First-principles data

Cr₄Ni₅Rh₄ (I4/m, no. 87), (110) slab, film thickness 13.0 Å / r2SCAN+rVV10 / workfunction: 4.31 eV
NbPtSi (Pnma, no. 62), (010) slab, film thickness 7.6 Å / DFT-PBEsol / workfunction: 4.68 eV